DFT results

FeGeMn (P6_3/mmc), at 9 GPa by PBEsol -> magnetic moment 0.87 μB/atom
AuPd3Ti4 (Pm) by r²SCAN -> density of states within about 0.2 eV of the Fermi level 0.833 states/eV per atom, spin polarisation near the Fermi level 31.92 %, largest spin moment on one atom 0.904 μB